Within ωB97M-V/SMD//B3LYP-D4, the reaction of F⁻(aq) with the low-k SiOCH model cluster Si(OSiH3)2(CH3)-OSiH3 that breaks the Si–O bond (plus 3 explicit H2O, etchant conc. 1 M, proceeding associatively) (remark: this method missed its lab check) is found to have a gas-phase electronic part of the Gibbs energy barrier at 25 °C of -72.3 kJ/mol, a continuum solvation part of the Gibbs energy barrier at 25 °C of 71.9 kJ/mol, a zero-point part of the Gibbs energy barrier at 25 °C of 13.6 kJ/mol, a thermal enthalpy part of the Gibbs energy barrier at 25 °C of -5.9 kJ/mol and an entropic (-TΔS) part of the Gibbs energy barrier at 25 °C of 72.1 kJ/mol.
Within ωB97M-V/SMD//B3LYP-D4, the aqueous reaction of H2SO4 with B(OH)2-OSi(OH)3 (a model cluster for borosilicate glass) that breaks the B–O bond (associative mechanism, 3 additional explicit waters, preformed etchant complex at 1 mol/L) (remark: this method missed its lab check) is found to have a gas-phase electronic part of the Gibbs energy barrier at 25 °C of -79.4 kJ/mol, a continuum solvation part of the Gibbs energy barrier at 25 °C of 66.4 kJ/mol, a zero-point part of the Gibbs energy barrier at 25 °C of 9.5 kJ/mol, a thermal enthalpy part of the Gibbs energy barrier at 25 °C of -5.3 kJ/mol and an entropic (-TΔS) part of the Gibbs energy barrier at 25 °C of 68.6 kJ/mol.
the aqueous cleavage of the Si-Si bond of SiF-Si across the dimer of a nine-atom cage cut from Si(100) and capped with H (a cluster model of silicon) by HF (plus 3 explicit H2O, etchant conc. 1 M, proceeding associatively) was studied in ωB97M-V/SMD//B3LYP-D4 (remark: this method missed its lab check), where its gas-phase electronic part of the Gibbs energy barrier at 25 °C equals 56.9 kJ/mol, its continuum solvation part of the Gibbs energy barrier at 25 °C equals -44.2 kJ/mol, its zero-point part of the Gibbs energy barrier at 25 °C equals 3.8 kJ/mol, its thermal enthalpy part of the Gibbs energy barrier at 25 °C equals 2.0 kJ/mol and its entropic (-TΔS) part of the Gibbs energy barrier at 25 °C equals 47.9 kJ/mol.
HF2⁻-induced Ge–Ge cleavage of Ge(GeH3)(OH)2-GeH3 in water (cluster model for Ge) (plus 3 explicit H2O, etchant conc. 1 M, proceeding associatively) was studied in ωB97M-V/SMD//B3LYP-D4 (remark: this method missed its lab check; a lower path may exist; ωB97M-V's barriers for Ge and SiGe are far above those from measured etch rates), where its gas-phase electronic part of the Gibbs energy barrier at 25 °C equals -21.1 kJ/mol, its continuum solvation part of the Gibbs energy barrier at 25 °C equals 91.5 kJ/mol, its zero-point part of the Gibbs energy barrier at 25 °C equals 7.2 kJ/mol, its thermal enthalpy part of the Gibbs energy barrier at 25 °C equals 1.5 kJ/mol and its entropic (-TΔS) part of the Gibbs energy barrier at 25 °C equals 51.7 kJ/mol.
the wet chemical oxidation of the Si-Si bond in silicon (cluster model SiH2(OH)-SiH(SiH3)2) by aqueous HO2⁻ (1 M etchant, +3 explicit H2O, multi-step oxidation) was studied in ωB97M-V/SMD//B3LYP-D4 (remark: this method missed its lab check), where its gas-phase electronic part of the Gibbs energy barrier at 25 °C equals 6.6 kJ/mol, its continuum solvation part of the Gibbs energy barrier at 25 °C equals 17.3 kJ/mol, its zero-point part of the Gibbs energy barrier at 25 °C equals 1.4 kJ/mol, its thermal enthalpy part of the Gibbs energy barrier at 25 °C equals -2.7 kJ/mol and its entropic (-TΔS) part of the Gibbs energy barrier at 25 °C equals 6.3 kJ/mol.
Within ωB97M-V/SMD//B3LYP-D4, the aqueous cleavage of the Zr-N bond of Zr(OH)3-NH2 (a cluster model of the oxidised surface of a nitride of Zr) by HF with H3O⁺ (3 further explicit waters, etchant at 1 mol/L, its parts already together, a path on which the metal first binds the new group) (remark: this method missed its lab check; the metal has fewer neighbors than in many solids, so may react far more easily than its film; the metal may hold too few waters; ωB97M-V's barriers on metals are below measured ones) is found to have a gas-phase electronic part of the Gibbs energy barrier at 25 °C of 33.8 kJ/mol, a continuum solvation part of the Gibbs energy barrier at 25 °C of -10.7 kJ/mol, a zero-point part of the Gibbs energy barrier at 25 °C of 10.6 kJ/mol, a thermal enthalpy part of the Gibbs energy barrier at 25 °C of -5.5 kJ/mol and an entropic (-TΔS) part of the Gibbs energy barrier at 25 °C of 15.0 kJ/mol.
the Si-Si bond-breaking attack of HF2⁻(aq) on the Si(OH)3-SiH3 cluster model of silicon (1 further explicit water, etchant at 1 mol/L, associative path) was studied in ωB97M-V/SMD//B3LYP-D4 (remark: this method missed its lab check; with so few waters the separated reactants lie too high, so the etchant seems too reactive), where its gas-phase electronic part of the Gibbs energy barrier at 25 °C equals -100.8 kJ/mol, its continuum solvation part of the Gibbs energy barrier at 25 °C equals 99.0 kJ/mol, its zero-point part of the Gibbs energy barrier at 25 °C equals 5.4 kJ/mol, its thermal enthalpy part of the Gibbs energy barrier at 25 °C equals 1.6 kJ/mol and its entropic (-TΔS) part of the Gibbs energy barrier at 25 °C equals 43.1 kJ/mol.
the aqueous cleavage of the Si-O bond of Si(OH)3-OTi(OH)3 (a cluster model of a silicate of Ti) by F⁻ (3 further explicit waters, etchant at 1 mol/L, associative path) was studied in ωB97M-V/SMD//B3LYP-D4 (remark: this method missed its lab check; the metal has fewer neighbors than in many solids, so may react far more easily than its film; the metal may hold too few waters; forms with a further bridge, which can be much lower, were left out), where its gas-phase electronic part of the Gibbs energy barrier at 25 °C equals 70.3 kJ/mol, its continuum solvation part of the Gibbs energy barrier at 25 °C equals -32.5 kJ/mol, its zero-point part of the Gibbs energy barrier at 25 °C equals 1.3 kJ/mol, its thermal enthalpy part of the Gibbs energy barrier at 25 °C equals -0.6 kJ/mol and its entropic (-TΔS) part of the Gibbs energy barrier at 25 °C equals 2.5 kJ/mol.